DFT results

| Crystal | Symmetry | System | Method | Remark | Result |
|---|---|---|---|---|---|
| H2FePO5 | #15 | Ni dopant on a Fe site (NiFe), site fraction 1/4 | PBEsol+U | not the ground state | total spin moment m_s of the cell 16 Bohr magnetons; highest spin moment of any atom 4.348 Bohr magnetons |
| chalcopyrite AgInSe2 | - | Sc dopant on an Ag site (ScAg), site fraction 1/10 | r2SCAN+D3(BJ) | doubtful: the moment doesn't fit the electron count, so bands are partly filled on this k-mesh | total spin moment m_s of the cell 1.499 Bohr magnetons; highest spin moment of any atom 0.405 Bohr magnetons |
| LuAlO3 | #74 | Pb dopant on an Al site (PbAl), site fraction 1/8 | DFT (PBEsol) | - | total spin moment m_s of the cell 0.994 Bohr magnetons; highest spin moment of any atom 0.194 Bohr magnetons |
| Ta2Nb4As3P3 | #5 | neutral As on the Nb site (AsNb) (site 3 of 3), supercell of 36 atoms | DFT (PBEsol) | doubtful | total spin moment m_s of the cell 0.274 Bohr magnetons; highest spin moment of any atom 0.039 Bohr magnetons |
| RbSbO2 | #15 | neutral Sb-site vacancy (VSb), supercell of 32 atoms | DFT (r2SCAN) | - | total spin moment m_s of the cell 1 Bohr magnetons; highest spin moment of any atom 0.201 Bohr magnetons |
| CuSiO3 | #51 | Cd dopant on a Cu site (CdCu), site fraction 1/8 | DFT (r2SCAN) | not the ground state | total spin moment m_s of the cell 7 Bohr magnetons; highest spin moment of any atom 0.700 Bohr magnetons |
| Ga8TeSe4S3 | #156 | neutral Ga on the Se site (GaSe) (site 2 of 4), supercell of 48 atoms | r2SCAN+D3(BJ) | doubtful | total spin moment m_s of the cell 0.963 Bohr magnetons |
| kagome-staircase Ni3V2O8 | - | Bi dopant on a Ni site (Bi_Ni) (site 1 of 2), site fraction 1/6 | rMS-RPBEl | - | total spin moment m_s of the cell 9 Bohr magnetons; highest spin moment of any atom 1.561 Bohr magnetons |
| BaCaCuBiO5 | #99 | K dopant on a Ca site (KCa), site fraction 1/4 | DFT (PBEsol) | doubtful | total spin moment m_s of the cell 0.270 Bohr magnetons |
| ordered Cd0.75Zn0.25O | #65 | neutral Cd-site vacancy (VCd) (site 2 of 2), supercell of 32 atoms | DFT (LDA) | doubtful | total spin moment m_s of the cell 0.231 Bohr magnetons; highest spin moment of any atom 0.028 Bohr magnetons |
| Sr3Sn2O7 | #63 | Rb dopant on a Sr site (RbSr) (5-fold site), site fraction 1/6 | WC | - | total spin moment m_s of the cell 0.994 Bohr magnetons; highest spin moment of any atom 0.137 Bohr magnetons |
| Li2CeN2 | #164 | S dopant on a N site (SN), site fraction 1/12 | DFT (r2SCAN) | - | total spin moment m_s of the cell 1 Bohr magnetons; highest spin moment of any atom 0.341 Bohr magnetons |
| Mo3VS6Se2 | #187 | neutral Se-site vacancy (v_Se), supercell of 36 atoms | r2SCAN+rVV10 | - | total spin moment m_s of the cell 4.988 Bohr magnetons; highest spin moment of any atom 1.698 Bohr magnetons |
| MnCoPt6 | #123 | neutral Pt-site vacancy (VPt) (next to 4 Mn and 8 Pt), supercell of 32 atoms | DFT (r2SCAN) | not the ground state; doubtful | total spin moment m_s of the cell 31.49 Bohr magnetons |
| Ca6RuO8 | #139 | neutral Ru on the Ca site (RuCa), supercell of 30 atoms | DFT (PBEsol) | - | total spin moment m_s of the cell 3.999 Bohr magnetons; highest spin moment of any atom 1.115 Bohr magnetons |
| Sr3V2O8 | #166 | Ni dopant on a vanadium site (Ni_V), site fraction 1/4 | DFT (r2SCAN) | doubtful | total spin moment m_s of the cell 5 Bohr magnetons; highest spin moment of any atom 2.182 Bohr magnetons |
| BaHBr2 | P2/m | neutral H vacancy, 32-atom cell | DFT (PBEsol) | - | total spin moment m_s of the cell 1 Bohr magnetons; highest spin moment of any atom 0.852 Bohr magnetons |
| ZrS3 | #11 | La dopant on a Zr site (LaZr), site fraction 1/8 | vdW-DF2 | - | total spin moment m_s of the cell 0.999 Bohr magnetons; highest spin moment of any atom 0.105 Bohr magnetons |
| Sr2PrSbO6 | #14 | neutral Pr-site vacancy (VPr), supercell of 40 atoms | BEEF-vdW | - | total spin moment m_s of the cell 2.998 Bohr magnetons; highest spin moment of any atom 1.142 Bohr magnetons |
| CdI2-type HfS2 | - | Cu dopant on a Hf site (CuHf), site fraction 1/9 | optB86b-vdW+U | doubtful: the moment doesn't fit the electron count, so bands are partly filled on this k-mesh | total spin moment m_s of the cell 0.627 Bohr magnetons; highest spin moment of any atom 0.154 Bohr magnetons |
| MgZn5O6 | #3 | Cu dopant on a Zn site (CuZn) (site 1 of 3), site fraction 1/10 | DFT (r2SCAN) | - | total spin moment m_s of the cell 1 Bohr magnetons; highest spin moment of any atom 0.656 Bohr magnetons |
| double perovskite MgLa2GeO6 | - | Ta dopant on a Mg site (TaMg), site fraction 1/4 | DFT (PBEsol) | - | total spin moment m_s of the cell 3 Bohr magnetons; highest spin moment of any atom 0.965 Bohr magnetons |
| Rb3RhF6 | P-1 | neutral Rb vacancy (7-fold site), 30-atom cell | r2SCAN+D3(BJ) | - | total spin moment m_s of the cell 1 Bohr magnetons; highest spin moment of any atom 0.322 Bohr magnetons |
| ZrP2O6F2 | #147 | neutral F interstitial (F_i), supercell of 33 atoms | rev-vdW-DF2 | doubtful: the moment doesn't fit the electron count, so bands are partly filled on this k-mesh | total spin moment m_s of the cell 0.561 Bohr magnetons; highest spin moment of any atom 0.050 Bohr magnetons |
| Rh2O3(II)-type Al2O3 | - | vanadium dopant on an Al site, 12.5% V doping | DFT (PBEsol) | - | total spin moment m_s of the cell 2 Bohr magnetons; highest spin moment of any atom 1.545 Bohr magnetons |
| delafossite CuInO2 | R-3m | Nb substituting for In, 1 in 7 | HLE17 | doubtful: the moment doesn't fit the electron count, so bands are partly filled on this k-mesh | total spin moment m_s of the cell 1.03 Bohr magnetons; highest spin moment of any atom 0.903 Bohr magnetons |
| RbNa2AcI6 | R3 | Sr substituting for Ac, 1 in 4 | DFT (PBEsol) | - | total spin moment m_s of the cell 1 Bohr magnetons; highest spin moment of any atom 0.170 Bohr magnetons |
| α-PbO2-type SnO2 | Pbcn | Cu substituting for Sn, 1 in 16 | r2SCAN+rVV10 | - | total spin moment m_s of the cell 1 Bohr magnetons; highest spin moment of any atom 0.525 Bohr magnetons |
| Ca2TiO4 | #70 | neutral Ti on the Ca site (TiCa), supercell of 28 atoms | DFT (r2SCAN) | - | total spin moment m_s of the cell 2 Bohr magnetons; highest spin moment of any atom 1.311 Bohr magnetons |
| Cs2TlRhCl6 | #225 | Se dopant on a Cl site (SeCl), site fraction 1/24 | r2SCAN+D3(BJ) | - | total spin moment m_s of the cell 1 Bohr magnetons; highest spin moment of any atom 0.404 Bohr magnetons |
| cation-ordered rock salt Li3NbO4 | - | Zn dopant on a Li site (ZnLi), site fraction 1/12 | AM05 | - | total spin moment m_s of the cell 1 Bohr magnetons; highest spin moment of any atom 0.549 Bohr magnetons |
| Li2SrSiO4 | I-42m | neutral Sr vacancy, 32-atom cell | DFT (PBEsol) | - | total spin moment m_s of the cell 2 Bohr magnetons; highest spin moment of any atom 0.162 Bohr magnetons |